DFT results

Within PBE0-D3(BJ)//ωB97X-D3(BJ), the gas-phase dissociative electron attachment e⁻ + TaO(OMe)2 → Ta(OMe)2 + O⁻ (remark: not checked against measurements; a ground state's spin is unsure) is found to have a thermochemical onset at 0 K of 6.37 eV.
the gas-phase DEA reaction SbHF + e⁻ → SbF⁻ + H was studied in B2GP-PLYP-D3(BJ)//ωB97X-D3(BJ) (remark: not checked against measurements), where its thermochemical onset at 0 K equals 1.25 eV.
Within PBE0-D3(BJ)//ωB97X-D3(BJ), dissociative ionization of gaseous ScCl3(NH3) to ScCl3⁺ + NH3 + 2e⁻ by electron impact (remark: not checked against measurements) is found to have a thermochemical onset at 0 K of 12.29 eV.
Within B2GP-PLYP-D3(BJ)//ωB97X-D3(BJ), the dissociative attachment process e + MgBr(NH2) → Br⁻ + Mg(NH2) in the gas phase (remark: not checked against measurements) is found to have a thermochemical onset at 0 K of 0.96 eV.
electron-impact production of Cl⁺ from gaseous PCl with neutral P and 2 free electrons in the final state was studied in ωB97M-V//ωB97X-D3(BJ) (remark: not checked against measurements), where its thermochemical onset at 0 K equals 16.42 eV.
dissociative electron ionisation of an isolated CF2ClBr molecule into CFClBr⁺, atomic fluorine and 2 outgoing electrons was studied in r2SCAN-D4//ωB97X-D3(BJ), where its thermochemical onset at 0 K equals 12.85 eV.
Within ωB97M-V//ωB97X-D3(BJ), the electron-impact fragmentation of TiFCl gas into the cation TiCl⁺ and the atomic anion F⁻ (remark: not checked against measurements) is found to have a thermochemical onset at 0 K of 9.96 eV.
the gas-phase ion-pair formation e⁻ + GeMeEt → GeEt⁺ + CH3⁻ + e⁻ was studied in B2GP-PLYP-D3(BJ)//ωB97X-D3(BJ) (remark: not checked against measurements), where its thermochemical onset at 0 K equals 9.56 eV.